{"formula": "rhombohedral YSnN2", "sg": "No. 166", "xc": "hybrid DFT (HSE06)", "bulk modulus [GPa]": 144}
{"formula": "hexagonal Al3NP2", "sg": "No. 186", "case": "at 5 GPa", "xc": "BLYP", "calculated electronic band gap [eV]": 0.33}
{"formula": "Ni4CuAl3", "sg": "P4/mmm", "xc": "TM", "remark": "doubtful: it includes the strain energy of another functional's geometry", "heat of formation [eV atom⁻¹]": -0.50}
{"formula": "Ca3Sc2Os", "sg": "P4/mmm", "xc": "DFT (PBEsol)", "remark": "without LO-TO splitting", "maximum zone-center phonon frequency (no LO-TO splitting) [cm⁻¹]": 294}